We ran EAM (force field) on WPd7Pt (Imm2) and found that its atomic volume is 15.1 Å3/atom.

We ran DFT-PBEsol on Bi2Ni (Pa-3, cubic) and found that its atomic volume is 22.6 Å3/atom.

When Zr4S3OH4Br4 (R3m, rhombohedral) is calculated with rev-vdW-DF2, the atomic volume is 17.5 Å3/atom.

We ran DFT-r2SCAN on Pd4Cu3In2 (C2/m) and found that its atomic volume is 14.9 Å3/atom.